Computed values

harmonic transition-state theory on RPBE//rev-vdW-DF2 predicts that the reaction RuCl2(CO)3* + H* → RuCl(CO)3* + HCl* on Ru/Si-terminated CsCl-type RuSi(110) precovered with 10.3 H per nm² (A = 0.97 nm²) (remark: an adsorbed state may be short-lived; may be too fast, as any rise to the separated fragments isn't counted) has a log10 of the forward rate coefficient in s⁻¹ per surface site at 200 °C, for unit coverages of the reactants of 2.1, a log10 of the forward rate coefficient in s⁻¹ per surface site at 300 °C, for unit coverages of the reactants of 4.1 and a log10 of the forward rate coefficient in s⁻¹ per surface site at 400 °C, for unit coverages of the reactants of 5.5.
G0W0@ωB97X-D3(BJ)//ωB97X-D3(BJ) predicts that gaseous TiCl2Br (name: bromodichlorotitanium) (remark: not checked against measurements) has a negative of the energy of occupied level 1 relative to vacuum, counted from the highest, degenerate levels grouped of 9.6 eV, a negative of the energy of occupied level 2 relative to vacuum, counted from the highest, degenerate levels grouped of 11.3 eV, a negative of the energy of occupied level 3 relative to vacuum, counted from the highest, degenerate levels grouped of 11.5 eV, a negative of the energy of occupied level 4 relative to vacuum, counted from the highest, degenerate levels grouped of 12.3 eV, a negative of the energy of occupied level 5 relative to vacuum, counted from the highest, degenerate levels grouped of 12.4 eV and a negative of the energy of occupied level 6 relative to vacuum, counted from the highest, degenerate levels grouped of 12.6 eV.
harmonic transition-state theory on r2SCAN+rVV10//rev-vdW-DF2 gives the reaction Ni(acac)2* → Ni(CH3C(O)CHC(CH2)O)(acac)* + H* on Ni/Si-terminated NiSi(111) precovered with 7.8 Ni per nm² (1.54 nm² cell, acac: acetylacetonate) (remark: the same calculation in rev-vdW-DF2 missed its lab check on clean surfaces' barriers; may be too fast, as any rise to the separated fragments isn't counted) a log₁₀ of the forward rate constant kf (s⁻¹) at 200 °C of 3.0, a log₁₀ of the forward rate constant kf (s⁻¹) at 300 °C of 4.6, a log₁₀ of the forward rate constant kf (s⁻¹) at 400 °C of 5.8 and a log10 of the reactive sticking coefficient at 300 °C of 0.0.
r2SCAN-D4//ωB97X-D3(BJ) gives the gas-phase proton-transfer reaction WOCl3I + HI → WOCl2I2 + HCl (remark: the same calculation in ωB97M-V missed its lab check on activation energies) an enthalpy of activation at 298 K (singlet pathway, from separated reactants) of 41.3 kJ/mol.
ωB97M-V//ωB97X-D3(BJ) predicts that gaseous Pt(CO)2(PMe3) (name: dicarbonyl(trimethylphosphine)platinum) has a ΔE for cation relaxation from the neutral equilibrium structure of -0.87 eV and a negative-ion energy change on relaxing from the neutral's geometry of -0.12 eV.
TASK on r2SCAN geometries gives ZnO in the P63mc structure containing 5.9×10²⁰ hydrogen impurities per cubic centimeter on 1.39% of the oxygen lattice positions (without spin-orbit coupling, periodic arrangement of neutral dopant atoms, undoped bulk r2SCAN cell dimensions) (remark: not checked against measurements) an electron Fermi energy referenced to the conduction band edge of 0.709 eV.
LAK on r2SCAN geometries gives an O atom (bonded to 3 Ga; 2.94 Å from the defect) at interstitial H (charge -1; as a hydroxyl; nearest metals Ga at 2.4 Å, Ga at 2.5 Å, Ga at 2.6 Å, Ga at 3.1 Å and Ga at 3.2 Å) in amorphous GaZnO_x (Ga/Zn = 5/1) (remark: such values missed their lab check; a learned potential made the glass; metals trap two of the electrons; includes a lasting rearrangement of the glass) a C_Q (e²qQ/h) of ¹⁷O of 4.48 MHz.
r2SCAN on HSE06 geometries predicts that a defect pair of an As substitutional on N and a Li substitutional on Ga (As_{N}–Li_{Ga}) in gallium nitride GaN (charge +1, spin 1/2, about C1 symmetry, nucleus: N with 1 Li at 1.89 Å and 3 Ga at 1.90 to 1.93 Å, 2.75 Å from the atom with the most spin) (remark: a lower, rearranged state exists; in a test radical the isotropic part was over 25% off the all-electron value) has an isotropic part of the nitrogen-14 hyperfine tensor of 27.7 MHz and an axial part b of the ¹⁴N hyperfine interaction (A∥ = a_iso + 2b) of 8.21 MHz.